Simulation summary

Hf₂S₂SeTe (Pm), Pm-type order, 40% pairs of dissimilar atoms by hybrid DFT (HSE06) (remark: doubtful: it includes the strain energy of another functional's geometry) => energy relative to the Pm ordering with 60% unlike pairs -9.141 meV atom⁻¹